crystal	space group	system	functional	result
GeSb3S6	Cmc2_1	-	r2SCAN+rVV10	net magnetic moment 0.00 μB per atom
Zr3N2	R-3c	neutral V_{N} center	r2SCAN	change of the net moment by a vacancy 0.00 μB